Computed values

With DFT (r2SCAN), we obtain for BaAgIn2 in R-3m a wavelength of the dip in reflectivity of 520 nm and a reflectivity at the dip wavelength of 37 %.
Calculations on Y4SiSe3 in Cmmm with DFT (r2SCAN) yield a wavelength of the dip in reflectivity of 720 nm and a reflectivity at the dip wavelength of 21 %.
With DFT (r2SCAN), we obtain for MgAg2Ga in P4/mmm a wavelength of the dip in reflectivity of 460 nm and a reflectivity at the dip wavelength of 59 %.
Calculations on Mg3Ni2PdIn3 in P-62m with DFT (r2SCAN) yield a wavelength of the dip in reflectivity of 580 nm and a reflectivity at the dip wavelength of 52 %.
Calculations on LaNiZn in C2/m with DFT (r2SCAN) yield a wavelength of the dip in reflectivity of 510 nm and a reflectivity at the dip wavelength of 50 %.
Calculations on MoNiP in P-62m with DFT (r2SCAN) yield a wavelength of the dip in reflectivity of 460 nm and a reflectivity at the dip wavelength of 48 %.
Calculations on NiAuSn2 in P-3m1 with DFT (r2SCAN) yield a wavelength of the dip in reflectivity of 520 nm and a reflectivity at the dip wavelength of 57 %.
With DFT (r2SCAN), we obtain for Y3Pt2Ge4 in C2/m a wavelength of the dip in reflectivity of 410 nm and a reflectivity at the dip wavelength of 38 %.
With DFT (r2SCAN), we obtain for CaPtGe2 in Cmcm a wavelength of the dip in reflectivity of 570 nm and a reflectivity at the dip wavelength of 38 %.
Calculations on LaPdAuGa2 in P4/nmm with DFT (r2SCAN) yield a wavelength of the dip in reflectivity of 400 nm and a reflectivity at the dip wavelength of 37 %.
With DFT (r2SCAN), we obtain for Y3PdAu2In3 in P-62m a wavelength of the dip in reflectivity of 430 nm and a reflectivity at the dip wavelength of 42 %.
With DFT (r2SCAN), we obtain for HfAlSi in Cmcm a wavelength of the dip in reflectivity of 660 nm and a reflectivity at the dip wavelength of 46 %.